First-principles data

Within binary-encounter-Bethe (BEB) theory on Hartree-Fock orbitals with an ωB97M-V threshold, gaseous Co(O)H2 (name: dihydridooxocobalt) (remark: not checked against measurements; Hartree-Fock's electronic state may differ from DFT's; a species has a lower, rearranged form) is found to have an electron-impact ionisation rate coefficient for Maxwellian electrons at kT = 2 eV of 9.2e-17 m³/s, an electron-impact ionisation rate coefficient for Maxwellian electrons at kT = 3 eV of 7.8e-16 m³/s, an electron-impact ionisation rate coefficient for Maxwellian electrons at kT = 5 eV of 5.3e-15 m³/s and an electron-impact ionisation rate coefficient for Maxwellian electrons at kT = 10 eV of 3e-14 m³/s.
Within optB88-vdW//rev-vdW-DF2, CH₃CHCH* → CH₃CCH* + H* on the Al-terminated Al₃Ti(110) surface (remark: the same calculation in rev-vdW-DF2 missed its lab check) is found to have an activation barrier relative to the adsorbed reactant of 0.66 eV.
Within RPBE, the Σ3 (111)[1-10] symmetric tilt grain boundary in bcc Mo (pulled along its normal at 0 K with the lateral lattice held, 30-site bicrystal 4.5 Å across at its narrowest with boundaries 14 Å apart) (remark: not checked against measurements) is found to have a change in the ideal tensile strength from the perfect crystal's (that being pulled the same way in its smallest cell) of -15.8 %.
A Ga atom (neighbours O at 1.84, 1.84, 1.84 and 1.86 Å; nearest metal Zn at 3.08 Å; 4.78 Å from the defect) at an O vacancy holding two H (charge +1; as H2; the missing O was bonded to 2 Ga and 2 Zn; nearest metals Ga at 1.9 Å, Zn at 2.4 Å, Zn at 3.0 Å, Zn at 3.0 Å and Ga at 3.1 Å) in amorphous GaZnO_x (Ga/Zn = 1/1) was studied in LAK on r²SCAN geometries (remark: a learned potential made the glass; this form is never the stable one in HSE06), where its s-like net spin within the atom's PAW radius equals 0.013 electrons, its np↑ − np↓ within the atomic PAW sphere equals 0.009 electrons and its d-projected spin population within the atomic PAW sphere equals 0.001 electrons.
Within HSE06 + a hydrogenic model with r²SCAN's band mass, a substitutional B impurity at the S site in 3R-molybdenum disulfide (on the 3a site with 3 Mo neighbours at a mean 2.40 Å) is found to have an ε(0/−) − Ev of 0.08 eV and an Ec − ε(0/−) of 1.25 eV.
gaseous TiI (name: titanium monoiodide) was studied in ωB97M-V//ωB97X-D3(BJ), where its spin degeneracy of the electronic ground state equals 4.
Within r²SCAN+rVV10, polar orthorhombic (Pca21) ZrO2 with Te on 6.25% of the cation sites (stress-free, one quasi-random Zr30Te2O64 cell, uniform polarization reversal with the polar and spacer layers swapping roles) is found to have a mean anion–cation relative displacement of 0.559 Å and a path-averaged dynamical charge of the anion of -1.89 e.
Within optB86b-vdW, a 5-layer stack of WS2 in AbA CaC AbA BcB CbC stacking (sites lettered from the bottom, anions in capitals) (remark: not checked against measurements) is found to have a lattice constant set equal to that of the freestanding monolayer of 3.168 Å, an interlayer binding energy per unit area per interface of 25.18 meV Å⁻², an electrostatic potential of the top vacuum region relative to the bottom one of -57.8 mV and a P_2D (out of plane, positive upward) of -0.512 pC/m.